Computed values

## FeCo2Ga (Fm-3m), Pd substituting for Co, 1 in 16
r²SCAN+rVV10 results
ΔE_sub: -0.26 eV

## Rh₃CuAl₂ (P4/mmm, No. 123), Ga_Al defect, 1 in 8
r²SCAN+SOC results
remark: doubtful: it includes the strain energy of another functional's geometry
ΔE_sub: 0.81 eV

## Y6NiIn2 (P-62m), Zr substituting for Y (14-fold site), 1 in 18
DFT-HSE06 results
ΔE_sub: 0.32 eV

## In₄Ga₃As₇ (Cm, No. 8), Al_In defect (site 3 of 4), 1 in 12
vdW-DF-C09 results
remark: doubtful: it includes the strain energy of another functional's geometry
ΔE_sub: -0.57 eV